{"compound": "LaRhAuAl2", "space_group": "P4/nmm", "method": "r2SCAN meta-GGA", "optical dielectric constant (real part, 633 nm)": -2.1, "imaginary relative permittivity (2nk) at 633 nm": 16}
{"compound": "aluminum orthoarsenate", "space_group": "Cmmm", "method": "r2SCAN shifted to the HSE06 gap", "E_onset (direct absorption, α = 1/μm) [eV]": 4.41, "theoretical blueshift of the absorption onset from the bandgap [eV]": 0.83, "E_onset (direct absorption, α = 10/μm) [eV]": 5.82, "direct-transition absorption coefficient α(589 nm) [per μm]": 0.00, "ideal solar cell efficiency η (thickness L = 0.5 μm, direct absorption) [%]": 0.0}
{"compound": "Ba3Ir4Sn4", "space_group": "I-43m", "method": "r2SCAN meta-GGA", "cell volume per atom [Å³ per atom]": 25.5}
{"compound": "PbSn2I6", "space_group": "R-3m", "method": "r2SCAN meta-GGA", "r2SCAN band gap without spin-orbit coupling [eV]": 2.14}
{"compound": "Ho3GaO6", "space_group": "Cmc21", "method": "r2SCAN meta-GGA", "compression modulus [GPa]": 160}
{"compound": "TaVSi", "space_group": "P-62m", "method": "r2SCAN meta-GGA", "cell volume per atom [Å³ per atom]": 14.7}
{"compound": "BaPt2BiAs", "space_group": "P21/m", "method": "r2SCAN meta-GGA", "optical dielectric constant (real part, 633 nm)": -1.4, "imaginary relative permittivity (2nk) at 633 nm": 12}
{"compound": "CsLiSO3·2H2O", "space_group": "Cm", "method": "r2SCAN shifted to the HSE06 gap", "RI at 589 nm (37° from the c axis)": 1.56, "index of refraction at 589 nm along a principal axis tilted 18° from a": 1.59, "index of refraction along b at a wavelength of 589 nm": 1.60}